MS-B86bl gives the Ti-Fe-Ir-Zn compound TiFeIrZn (No. 216) a mean density of states in a window of roughly ±0.2 eV centred on EF of 0.841 states/eV per atom, a Fermi velocity averaged over the Fermi surface of 2.075 10⁵ m/s, a spin polarisation near the Fermi level of -79.26 % and a maximum site-projected spin moment of 1.461 μ_B. PBEsol gives SrLaZn2Sb2 (P-3m1) (on the lattice of SrLaCu2Sb2) (remark: doubtful) a Drude plasma energy ħω_p along the c axis of 3.353 eV and a bulk resistivity × MFP, c direction of 17.93 10⁻¹⁶ Ω m².